Compound & System & Method & E_surf [J m⁻²] \\
\hline
magnesium scandium selenide spinel & (1 0 0) surface & r²SCAN+rVV10 & 0.66 \\